{"compound": "Sr2N", "space_group": "P-3m1", "method": "r2SCAN+rVV10", "reflectance (450 nm) [%]": 27, "reflectance (550 nm) [%]": 21, "reflectance (633 nm) [%]": 19, "reflectance (650 nm) [%]": 19}
{"compound": "Rh-Zn compound Rh3Zn2", "space_group": "P4/mmm", "method": "DFT-r2SCAN", "colour CIELAB (L*)": 84, "colour CIELAB (a*)": -2, "colour CIELAB (b*)": 4, "colour CIELAB (C*)": 4}